Computed values

a shorted capacitor of tetragonal (P4mm) PbTiO3 (001) between RuO2-ended SrRuO3(001) electrodes, 17 cation planes thick, ending in PbO, at -3% biaxial strain, cubic perovskite SrRuO3 strained to fit the film, abrupt single-domain model by r²SCAN+rVV10 (remark: the same calculation in HSE06 missed its lab check; sensitive to spin; carriers spilled into the film in r2SCAN+rVV10, so barriers and fields reflect a pinned band edge, not the interface) => electron barrier Φe at the interface with negative bound polarization charge 1.75 eV, Φn (P pointing toward the interface) -0.27 eV, Schottky barrier for holes ΦBp (P away from the contact) 0.31 eV, Schottky barrier for holes ΦBp (P toward the contact) 2.33 eV
a-InGaZnO (In:Ga:Zn = 5:1:6) with one O atom replaced by F, at the oxygen site bound to zinc at 1.90 and 1.93 Å and to indium at 2.09 Å before defect formation by HISS (remark: a learned potential made the glass; not checked against measurements; one site in one model; the ion has left its site, so it's more like an interstitial near a neutral vacancy; includes a lasting rearrangement of the glass) => trap depth Ec − Et (+/−) -0.74 eV